DFT results

amorphous Si$_3$N$_4$ film surface with NH$_2$ and NH site densities of 4.3 and 4.3 nm⁻², respectively, reaction N-H* + WCl5 → N-WCl4* + HCl, cell footprint 1.16 nm², gas pressure set to 10 Pa / transition-state theory on r²SCAN+rVV10 (remark: this method missed its lab check on sticking probabilities; its edge-sharing tetrahedra may be unusually reactive; one patch of a glass that a learned potential made; other bonds change too; the slab has a lower form) / log10 of the backward rate constant (s⁻¹) at 250 °C 5.1 / lg of the reactive collision probability at the surface at 250 °C 0.0
wurtzite AlN in P63mc, vacancy of N, charge -2, spin 1/2, about Cs symmetry, nucleus: Al with 4 N at 1.87 to 1.91 Å, 3.35 Å from the atom with the most spin, mean of 2 alike / r²SCAN on HSE06 geometries / ²⁷Al quadrupolar coupling constant -3.42 MHz / local spin population from Voronoi analysis 0.004 electrons
gaseous Ru(CO)4(NH3)⁺, cation of: amminetetracarbonylruthenium / ωB97M-V//ωB97X-D3(BJ) / spin degeneracy of the electronic ground state 2
amorphous In-Ga-Zn oxide (In:Ga:Zn = 5:1:3), In atom (neighbours O at 2.10, 2.18, 2.19, 2.20, 2.24 and 2.35 Å; nearest metal In at 3.12 Å; 2.69 Å from the defect) at interstitial H (charge 0; as H on metal; nearest metals Zn at 1.8 Å, In at 2.0 Å, In at 2.7 Å, Zn at 2.9 Å and Zn at 3.6 Å) / DFT (r2SCAN) (remark: a learned potential made the glass; the structure isn't a minimum in HSE06; this method's Ga and In couplings were 30 to 70% too small in two measured radicals; the isotropic part lacks core polarization; this form is never the stable one in HSE06) / Fermi contact term for ¹¹⁵In -58.1 MHz / principal value of A(¹¹⁵In) with the smallest magnitude -56.8 MHz / intermediate-magnitude principal value of the ¹¹⁵In hyperfine tensor -58.3 MHz / ¹¹⁵In hyperfine coupling tensor principal component (largest in magnitude) -59.3 MHz